Simulation summary

Task: estimate the a learned potential, on a structure that the potential relaxed and DFT didn't result for Cu3Se2S6 [R-3].
Answer: volume by a learned potential, on a structure that it relaxed and DFT didn't 17.81 Å³ per atom, formation energy by a learned potential, on a structure that it relaxed and DFT didn't -0.018 eV per atom and energy above rivals by a learned potential, on a structure that it relaxed and DFT didn't 122 meV per atom

Task: estimate the DFT-r2SCAN result for PdCdH [P4/mmm].
Answer: shear modulus 31 GPa and Young's modulus 85 GPa

Q: What does DFT-r2SCAN give for BaNiAs2 [Pmma]?
A: The density is 5.48 g/cm³, the energy above competing phases is 72 meV/atom and the cohesive energy is 3.88 eV/atom.

Q: What does DFT-HSE06 give for Ba2HgWO6 [I4/m]?
A: The calculated band gap is 3.40 eV.

Q: What does DFT-PBE give for SrBiF5 [P63/mmc]?
A: The density is 6.24 g/cm³, the energy above competing phases is 78 meV/atom and the cohesive energy is 4.41 eV/atom.

Q: What does DFT-r2SCAN give for Cs2RbInBr6 [Fm-3m]?
A: The electronic permittivity by r2SCAN is 2.86.

Q: What does DFT-r2SCAN give for CaMoO4 [P4/nbm]?
A: The density is 4.33 g/cm³, the energy above competing phases is 43 meV/atom and the cohesive energy is 5.89 eV/atom.
Measurements on CaMoO4 (I41/a) find a density of 4.35 g/cm³.

Q: What does DFT-r2SCAN give for Ti3Ta2Ni2B11 [Imm2]?
A: The volume is 9.0 Å³/atom.